First-principles data

At the HSE06 level, one N atom replacing one O atom in a-InGaZnO4 cooled at a rate of 270 K ps⁻¹ (site-averaged) (remark: a learned potential made the glass; not checked against measurements, and a related check on crystals missed; the sites that gave a value needn't be typical) shows a reaction energy of filling the O vacancy (negative if favourable) (from ½N2, charge 0 when empty and -1 when filled, Fermi level at the conduction band minimum) of 0.17 eV and a reaction energy of filling the O vacancy (negative if favourable) (from ½N2, charge +2 when empty and -1 when filled, Fermi level at the conduction band minimum) of 0.05 eV. At the r2SCAN level, the O-site N dopant in amorphous InGaZnO (In/Ga/Zn = 3/1/1) (oxygen position formerly bound to one zinc (1.91 Å) and two indium atoms (2.02, 2.03 Å)) (remark: a learned potential made the glass; not checked against measurements, and a related check on crystals missed; one site in one model) shows a reaction energy of filling the O vacancy (negative if favourable) (from ½N2, charge 0 when empty and -1 when filled, Fermi level at the conduction band minimum) of 1.61 eV. At the HISS level, substitutional F on the O site in amorphous In-Ga-O (In:Ga = 2:1) (where the removed O had bonds to Ga (1.85 and 2.23 Å) and In (2.17 and 2.18 Å)) (remark: a learned potential made the glass; not checked against measurements; one site in one model) shows a reaction energy of filling the O vacancy (negative if favourable) (from ½F2, charge 0 when empty and +1 when filled, Fermi level at the conduction band minimum) of -4.52 eV and a reaction energy of filling the O vacancy (negative if favourable) (from ½F2, charge +2 when empty and +1 when filled, Fermi level at the conduction band minimum) of -4.61 eV. At the HSE06 (relaxed in HSE06) level, substitutional N on the O site in amorphous In-Ga-O (In:Ga = 3:1) (at an O site with original In–O bond lengths of 2.14, 2.19 and 2.28 Å) (remark: a learned potential made the glass; not checked against measurements, and a related check on crystals missed; one site in one model) shows a reaction energy of filling the O vacancy (negative if favourable) (from ½N2, charge 0 when empty and -1 when filled, Fermi level at the conduction band minimum) of 0.90 eV and a reaction energy of filling the O vacancy (negative if favourable) (from ½N2, charge +2 when empty and -1 when filled, Fermi level at the conduction band minimum) of 1.15 eV. At the DD-PBE0 level, the O-site F dopant in amorphous InGaZnO (In/Ga/Zn = 3/2/1) (where the host O had one 1.97 Å bond to Ga and three bonds to In of 2.12, 2.19 and 2.22 Å) (remark: a learned potential made the glass; not checked against measurements; one site in one model) shows a reaction energy of filling the O vacancy (negative if favourable) (from ½F2, charge 0 when empty and +1 when filled, Fermi level at the conduction band minimum) of -4.50 eV and a reaction energy of filling the O vacancy (negative if favourable) (from ½F2, charge +2 when empty and +1 when filled, Fermi level at the conduction band minimum) of -5.05 eV. According to DD-PBE0, substitutional F on the O site in amorphous In-Zn-O (In:Zn = 5:1) (at an O site with original In–O bond lengths of 2.06, 2.13 and 2.24 Å) (remark: a learned potential made the glass; not checked against measurements; one site in one model) has a reaction energy of filling the O vacancy (negative if favourable) (from ½F2, charge 0 when empty and +1 when filled, Fermi level at the conduction band minimum) of -4.62 eV. At the HSE06 level, N on O's site in amorphous In-Zn oxide (In:Zn = 1:3) (at an O site originally bonded to Zn at 2.02 Å, In at 2.11 Å, In at 2.11 Å, In at 2.45 Å) (remark: a learned potential made the glass; not checked against measurements, and a related check on crystals missed; one site in one model) shows a reaction energy of filling the O vacancy (negative if favourable) (from ½N2, charge 0 when empty and -1 when filled, Fermi level at the conduction band minimum) of 0.89 eV and a reaction energy of filling the O vacancy (negative if favourable) (from ½N2, charge +2 when empty and -1 when filled, Fermi level at the conduction band minimum) of 1.81 eV. According to r2SCAN, the O-site F dopant in amorphous InGaZnO (In/Ga/Zn = 4/1/1) (at an O site with original In–O bond lengths of 2.07, 2.10 and 2.23 Å) (remark: a learned potential made the glass; not checked against measurements; one site in one model) has a reaction energy of filling the O vacancy (negative if favourable) (from ½F2, charge 0 when empty and +1 when filled, Fermi level at the conduction band minimum) of -5.21 eV and a reaction energy of filling the O vacancy (negative if favourable) (from ½F2, charge +2 when empty and +1 when filled, Fermi level at the conduction band minimum) of -4.31 eV. At the HSE06 (relaxed in HSE06) level, the fluorine-on-oxygen substitutional defect in Ga2O3 (amorphous) (at an O site with original Ga–O bond lengths of 1.90, 1.90 and 1.98 Å) (remark: a learned potential made the glass; not checked against measurements; one site in one model) shows a reaction energy of filling the O vacancy (negative if favourable) (from ½F2, charge 0 when empty and +1 when filled, Fermi level at the conduction band minimum) of -3.78 eV and a reaction energy of filling the O vacancy (negative if favourable) (from ½F2, charge +2 when empty and +1 when filled, Fermi level at the conduction band minimum) of -5.06 eV. According to HISS, the O-site N dopant in amorphous InGaZnO (In/Ga/Zn = 1/3/2) (at an O site with original Ga–O bond lengths of 1.87, 1.87 and 1.88 Å) (remark: a learned potential made the glass; not checked against measurements, and a related check on crystals missed; one site in one model) has a reaction energy of filling the O vacancy (negative if favourable) (from ½N2, charge 0 when empty and -1 when filled, Fermi level at the conduction band minimum) of -1.75 eV and a reaction energy of filling the O vacancy (negative if favourable) (from ½N2, charge +2 when empty and -1 when filled, Fermi level at the conduction band minimum) of -3.50 eV. At the HSE06 level, the O-site F dopant in amorphous InGaZnO (In/Ga/Zn = 1/3/6) (oxygen position formerly bound to one gallium (1.82 Å) and two zinc atoms (1.87, 1.94 Å)) (remark: a learned potential made the glass; not checked against measurements; one site in one model) shows a reaction energy of filling the O vacancy (negative if favourable) (from ½F2, charge 0 when empty and +1 when filled, Fermi level at the conduction band minimum) of -3.56 eV and a reaction energy of filling the O vacancy (negative if favourable) (from ½F2, charge +2 when empty and +1 when filled, Fermi level at the conduction band minimum) of -4.71 eV. According to HSE06 (relaxed in HSE06), substitutional N on the O site in amorphous Ga-Zn-O (Ga:Zn = 2:1) (O site originally coordinated by two Ga at 1.81 and 1.88 Å and one Zn at 1.99 Å) (remark: a learned potential made the glass; not checked against measurements, and a related check on crystals missed; one site in one model) has a reaction energy of filling the O vacancy (negative if favourable) (from ½N2, charge 0 when empty and -1 when filled, Fermi level at the conduction band minimum) of -0.20 eV and a reaction energy of filling the O vacancy (negative if favourable) (from ½N2, charge +2 when empty and -1 when filled, Fermi level at the conduction band minimum) of -0.44 eV. At the r2SCAN level, F on O's site in amorphous In-Ga-Zn oxide (In:Ga:Zn = 2:1:2) (mean over sites) (remark: a learned potential made the glass; not checked against measurements) shows a reaction energy of filling the O vacancy (negative if favourable) (from ½F2, charge +2 when empty and +1 when filled, Fermi level at the conduction band minimum) of -4.42 eV. At the HSE06 (relaxed in HSE06) level, the O-site Cl dopant in amorphous InGaZnO (In/Ga/Zn = 10/1/1) (O site, first-shell In at 2.15, 2.15, 2.21 and 2.21 Å in the undefected cell) (remark: a learned potential made the glass; not checked against measurements; one site in one model) shows a reaction energy of filling the O vacancy (negative if favourable) (from ½Cl2, charge 0 when empty and +1 when filled, Fermi level at the conduction band minimum) of -1.02 eV and a reaction energy of filling the O vacancy (negative if favourable) (from ½Cl2, charge +2 when empty and +1 when filled, Fermi level at the conduction band minimum) of -1.38 eV. At the r2SCAN level, Cl on O's site in amorphous In-Ga oxide (In:Ga = 1:1) (at an O site originally bonded to Ga at 1.85 Å, Ga at 1.88 Å, Ga at 2.04 Å) (remark: a learned potential made the glass; not checked against measurements; one site in one model) shows a reaction energy of filling the O vacancy (negative if favourable) (from ½Cl2, charge 0 when empty and +1 when filled, Fermi level at the conduction band minimum) of -2.28 eV and a reaction energy of filling the O vacancy (negative if favourable) (from ½Cl2, charge +2 when empty and +1 when filled, Fermi level at the conduction band minimum) of -1.61 eV. At the HSE06 level, substitutional Cl on the O site in amorphous In-Ga-O (In:Ga = 1:5) (O site originally coordinated by three Ga at 1.91, 2.06 and 2.07 Å and one In at 2.33 Å) (remark: a learned potential made the glass; not checked against measurements; one site in one model; includes a lasting rearrangement of the glass) shows a reaction energy of filling the O vacancy (negative if favourable) (from ½Cl2, charge 0 when empty and +1 when filled, Fermi level at the conduction band minimum) of -1.68 eV and a reaction energy of filling the O vacancy (negative if favourable) (from ½Cl2, charge +2 when empty and +1 when filled, Fermi level at the conduction band minimum) of -2.01 eV. At the HSE06 level, substitutional Cl on the O site in amorphous Ga-Zn-O (Ga:Zn = 1:2) (where the host O had one 1.85 Å bond to Ga and three bonds to Zn of 1.97, 2.02 and 2.12 Å) (remark: a learned potential made the glass; not checked against measurements; one site in one model) shows a reaction energy of filling the O vacancy (negative if favourable) (from ½Cl2, charge 0 when empty and +1 when filled, Fermi level at the conduction band minimum) of -1.61 eV and a reaction energy of filling the O vacancy (negative if favourable) (from ½Cl2, charge +2 when empty and +1 when filled, Fermi level at the conduction band minimum) of -2.24 eV. According to DD-PBE0, substitutional F on the O site in amorphous In-Zn-O (In:Zn = 2:1) (O site, first-shell In at 2.13, 2.17, 2.18 and 2.24 Å in the undefected cell) (remark: a learned potential made the glass; not checked against measurements; one site in one model) has a reaction energy of filling the O vacancy (negative if favourable) (from ½F2, charge +2 when empty and +1 when filled, Fermi level at the conduction band minimum) of -3.55 eV. According to HISS, substitutional Cl on the O site in amorphous In-Zn-O (In:Zn = 1:2) (oxygen position formerly bound to one zinc (1.88 Å) and two indium atoms (2.03, 2.05 Å)) (remark: a learned potential made the glass; not checked against measurements; one site in one model; includes a lasting rearrangement of the glass) has a reaction energy of filling the O vacancy (negative if favourable) (from ½Cl2, charge 0 when empty and +1 when filled, Fermi level at the conduction band minimum) of -1.34 eV and a reaction energy of filling the O vacancy (negative if favourable) (from ½Cl2, charge +2 when empty and +1 when filled, Fermi level at the conduction band minimum) of -3.00 eV. According to HSE06 (relaxed in HSE06), the O-site F dopant in amorphous InGaZnO (In/Ga/Zn = 2/1/1) (site-averaged) (remark: a learned potential made the glass; not checked against measurements) has a reaction energy of filling the O vacancy (negative if favourable) (from ½F2, charge 0 when empty and +1 when filled, Fermi level at the conduction band minimum) of -4.35 eV and a reaction energy of filling the O vacancy (negative if favourable) (from ½F2, charge +2 when empty and +1 when filled, Fermi level at the conduction band minimum) of -4.51 eV. According to HISS, F on O's site in amorphous In-Ga-Zn oxide (In:Ga:Zn = 2:3:1) (at an O site originally bonded to Ga at 1.91 Å, Zn at 1.95 Å, Zn at 1.98 Å, In at 2.20 Å) (remark: a learned potential made the glass; not checked against measurements; one site in one model; a lower form of another sort isn't counted) has a reaction energy of filling the O vacancy (negative if favourable) (from ½F2, charge 0 when empty and +1 when filled, Fermi level at the conduction band minimum) of -3.03 eV and a reaction energy of filling the O vacancy (negative if favourable) (from ½F2, charge +2 when empty and +1 when filled, Fermi level at the conduction band minimum) of -5.17 eV. According to HSE06, substitutional F on the O site in amorphous Ga-Zn-O (Ga:Zn = 1:1) (oxygen position formerly bound to one gallium (1.80 Å) and two zinc atoms (1.85, 1.96 Å)) (remark: a learned potential made the glass; not checked against measurements; one site in one model; includes a lasting rearrangement of the glass) has a reaction energy of filling the O vacancy (negative if favourable) (from ½F2, charge 0 when empty and +1 when filled, Fermi level at the conduction band minimum) of -3.27 eV and a reaction energy of filling the O vacancy (negative if favourable) (from ½F2, charge +2 when empty and +1 when filled, Fermi level at the conduction band minimum) of -4.89 eV. At the DD-PBE0 level, substitutional F on the O site in amorphous In-Zn-O (In:Zn = 1:1) (O site originally coordinated by three Zn at 1.97, 1.98 and 2.02 Å and one In at 2.21 Å) (remark: a learned potential made the glass; not checked against measurements; one site in one model) shows a reaction energy of filling the O vacancy (negative if favourable) (from ½F2, charge 0 when empty and +1 when filled, Fermi level at the conduction band minimum) of -5.04 eV and a reaction energy of filling the O vacancy (negative if favourable) (from ½F2, charge +2 when empty and +1 when filled, Fermi level at the conduction band minimum) of -4.70 eV. According to DD-PBE0, Cl on O's site in amorphous In-Ga-Zn oxide (In:Ga:Zn = 1:1:4) (mean over sites) (remark: a learned potential made the glass; not checked against measurements; the sites that gave a value needn't be typical) has a reaction energy of filling the O vacancy (negative if favourable) (from ½Cl2, charge 0 when empty and +1 when filled, Fermi level at the conduction band minimum) of -1.48 eV and a reaction energy of filling the O vacancy (negative if favourable) (from ½Cl2, charge +2 when empty and +1 when filled, Fermi level at the conduction band minimum) of -2.66 eV.